Compound  Space group  Method  Electron band mass [m0]
Ba<sub>2</sub>ZrSnO<sub>6</sub>  P4/mmm, No. 123  rSCAN  0.32